Crystal  Symmetry  System  Method  Calculated band gap [eV]
Ga1 In1 Te2  -  atomically thin sheet, bilayer, one layer rotated by 180°, Te directly above Te  r2SCAN+D4  1.45
Cd1 Hg1 Se1 Te1  R3m  -  DFT-HSE06  0.29
Co2 Rh2 Ru2 Ta1 Ti1  Pmmm  (1,1) superlattice  DFT-PBE  0.00
Se1 Te1 V1  -  atomically thin sheet, double layer, 180° relative rotation, Se facing a hollow of the other layer  DFT-PBE  0.00